| crystal | space group | system | method | remark | VBM depth below vacuum [eV] |
|---|---|---|---|---|---|
| YWN₃ | Ama2, No. 40 | (100) face, 3.7 Å thick layer | HSEsol | - | 4.93 |
| AgBiF₄ | P4/mmm, No. 123 | (101) face, 9.8 Å thick layer | HSE06 hybrid DFT | - | 7.73 |
| LiCl₂ | P1̄, No. 2 | (100) face, 17.5 Å thick layer | BLYP+D3 | - | 6.67 |
| GeSi₂ | Pmna, No. 53 | (001) face, slab thickness 8.3 Å, H-passivated | DFT (PBEsol) | - | 4.78 |
| LiSO3F | C2/m | sheet, 2 layers | HSE06 hybrid DFT | - | 9.43 |
| NiBiO₄ | I4₁md, No. 109 | (110) face, 7.1 Å thick layer | r2SCAN meta-GGA | - | 6.93 |
| NiBi₂F₈ | - | Sn_{Bi} in a sheet, 1-in-6 replacement | HSE06 hybrid DFT | not the ground state; doubtful | 7.12 |
| YSc₄AlN₆ | C2/m, No. 12 | (100) face, 14.2 Å thick layer | mTASK | - | 2.32 |
| In₂Ga₃As₂Sb₃ | Imm2, No. 44 | (100) face, 8.6 Å thick layer | r2SCAN meta-GGA | - | 4.75 |
| In6P5As | C2 | (100) surface, 18.8 Å film | HISS | - | 5.78 |
| Cd₄S₃Se | C2/m, No. 12 | (010) face, 3.9 Å thick layer | BEEF-vdW | - | 5.62 |
| SnZnSeTe | P6₃mc, No. 186 | sheet, 2-layer stack | HSE06 hybrid DFT | doubtful | 6.37 |